Crystal, Case, Theory, Remark, Shortest interatomic distance to Ti in the surface [angstrom], net Hirshfeld spin moment of the cluster [μ_B], "Cluster–support adhesion energy, E_adh (gas-phase cluster fixed in the adsorbed geometry as reference, positive for binding) [eV]"
"a 3-atom Pt cluster on TiN(111), with a full layer of F in the places of the next N", "lowest form found, including any reaction with the surface", r²SCAN+rVV10, "it reacts with the surface, and a lower structure may well be missing; an idealized termination", 2.48, 0.0, 8.89